Simulation summary

When thermal ALD of Ni2Al3 on Al-terminated Ni2Al3(10-11) from Ni(EtCp)2, then Al(CH3CH(CH2)CH3)3 (doses: 10 Pa for 2 s then 100 Pa for 10 s, with 5 s purges) is calculated with a mean-field microkinetic model on RPBE//rev-vdW-DF2 (worse than guessing on published processes) (remark: this model missed its lab check; the model has no sink for the precursor's carbon, so any that stays limits growth; no growth of Ni2Al3; that may be false, as this functional puts deposition too far uphill), the net Al gain per ALD cycle at a substrate temperature of 100 °C is 0.00 atoms/nm², the net Ni gain per ALD cycle at a substrate temperature of 100 °C is 0.00 atoms/nm², the net Al gain per ALD cycle at a substrate temperature of 200 °C is 0.00 atoms/nm², the net Ni gain per ALD cycle at a substrate temperature of 200 °C is 0.00 atoms/nm², the net Al gain per ALD cycle at a substrate temperature of 300 °C is 0.00 atoms/nm² and the net Ni gain per ALD cycle at a substrate temperature of 300 °C is 0.00 atoms/nm². We ran HSE06 ΔSCF on r2SCAN+rVV10 geometries on a P atom (bonded to 3 H, and to Hf of the surface) of intact adsorbed PH3 on bare m-HfO2(001) surface (coverage = 0.95/nm2) (remark: not checked against measurements; the surface is metastable, as it has a lower form) and found that its E_B(P 2p3/2) − E_B(P 2p3/2 of P bonded to 3 H in gas-phase PH3) is 0.04 eV.